{"formula": "ordered AlAs₀.₄Sb₀.₆", "sg": "R3̄m", "case": "biaxially strained by -3% in the (112̄0) plane, cell otherwise fixed", "xc": "DFT (PBEsol)", "remark": "without LO-TO splitting", "highest-frequency Γ mode without LO–TO splitting [cm^-1]": 311}
{"formula": "BaCdGaGe₂", "sg": "I4̄m2", "xc": "PET-MAD-S 1.6 (machine-learned potential)", "remark": "doubtful: it relaxed to a cell whose proportions differ from the given one's by over 8%", "lowest optical-branch frequency at the BZ center (negative for an imaginary mode) [cm^-1]": 27.31}
{"formula": "CuSnBi", "sg": "P6₃mc", "case": "P = 2 GPa", "xc": "PET-MAD-S 1.6 (machine-learned potential)", "volume per atom [A^3/atom]": 23.6}
{"formula": "In₄Bi₃P", "sg": "P4̄3m", "xc": "PET-OMAD-S (machine-learned potential)", "G_Hill [GPa]": 13.72, "isotropic Young's modulus in the Voigt–Reuss–Hill (VRH) scheme [GPa]": 36.99, "highest zone-center phonon frequency of the computed cell [cm^-1]": 267.3, "mixing enthalpy with respect to F4̄3m InP and F4̄3m InBi [meV/atom]": 42.05, "Poisson's ratio (Hill)": 0.348, "longitudinal acoustic velocity (polycrystalline average) [km/s]": 2.954}